- Ni3Ti-type TiPt3: r2SCAN energy of formation -0.92 eV per atom
- tetragonal Cu2MgSiS4 (I-42m): r2SCAN+rVV10 shear modulus 32 GPa, Young's modulus 84 GPa
- orthorhombic Sr3In4Pb (Cmcm): phonons alone in r2SCAN, at 300 K mean free path of electrons at 300 K in r2SCAN 12.3 nm
- hexagonal DyCuGe (P63mc): r2SCAN energy of formation -0.78 eV per atom
- orthorhombic Sc2Zn3Ga3 (Pmmm): r2SCAN net moment 0.00 μB per atom
- orthorhombic As4Se3 (tetraarsenic triselenide) (Pnma): r2SCAN bulk modulus 6 GPa
- tetragonal Y4AgHg3 (I4/mmm), gap: HSE06, wavelength: 365, period: 100, width: 30, height: 150: Meep, on PBEsol wire-grid extinction ratio at 365 nm 26.5 dB, wire-grid transmittance at 365 nm 66 %
- (112)-oriented tetragonal Cu6ZnFe2Sn3S12 surface (I-4): r2SCAN (remark: perhaps lowered by a distortion) surface energy 0.47 J/m²
- orthorhombic LiNi2O4 (Imma): Boltzmann equation in the hybrid HSE06 share of the lattice thermal conductivity that is tunnelling between modes at 300 K by the Boltzmann equation in HSE06 1.20 %, mean width of the phonons, as a share of their frequency, in HSE06 at 300 K 0.6 %
- (131)-oriented orthorhombic HfCrB4 surface (Cmmm): PBEsol surface energy 2.74 J/m²
- trigonal Tb7Cu3Te12 (P31m): HSE06 (remark: 4f levels left out) calculated band gap 1.03 eV
- SrNiO3 (Pm-3m): r2SCAN+DMFT at 600 K with no U on the anions weight of the conductivity under 0.5 eV by DMFT, as a share of the bands' 92 %, daylight transmittance of a metal's 10 nm film by DMFT 59 %, solar absorptance of a flat surface by DMFT 38.2 %, absorption coefficient at 5000 nm by DMFT 42.1 per μm, reflectance at 5000 nm by DMFT 94 %, paramagnet's gap in DMFT's optics 0.0 eV